Compound  Space group  Theory  Remark  Formation energy [eV per atom]  measured
ordered K0.5Na2.5SbO4  P2  MACE-MPA-0+D3(BJ) (machine-learned potential)  -  -1.89  -
yttrium aluminum oxide (YAlO3)  R-3c  rSCAN  doubtful: it includes the strain energy of another functional's geometry  -3.62  YAlO3 (perovskite, Pnma): formation enthalpy = -1813.4 kJ/mol (298 K)
ordered InGa0.5Al0.5Se3  Cm  PET-OMat-S+D3(BJ) (machine-learned potential)  -  -0.56  -
rutile VO2  -  LDA  doubtful: it includes the strain energy of another functional's geometry  -2.80  formation enthalpy = -713 kJ/mol (tetragonal)
sodium sulfide (NaS2)  I-42d  PBE  -  -0.60  formation enthalpy = -49.2 kcal/mol, or -0.711 eV/atom (298 K)
Mo3VTe4S4  Pm  PET-MAD-S 1.6 (machine-learned potential)  doubtful: it includes the strain energy of another functional's geometry  -0.58  -
zinc-blende ZnS  F-43m  PBEsol  -  -0.82  formation enthalpy = -205.98 kJ/mol, or -1.0674 eV/atom (298 K, more stable of two crystalline forms)
ordered W0.5Mo0.5Si2  Cmme  rev-vdW-DF2  doubtful: it includes the strain energy of another functional's geometry  -0.32  -